Computed values

At the rev-vdW-DF2 level, the band of the Si-Cl stretch of Cl bonded to Si (mixed with the motion of the slab's own bonds; one mode per cell) at the reacting site after the step Si-H* + HfCl4 → Si-Cl* + HfHCl3 on Si(100)-(2×1):H with one H bonded to each Si of every dimer (slab model with a cell area of 1.2 nm²) (remark: the product may have lower forms) shows a vibrational frequency in the harmonic approximation of 501 cm-1.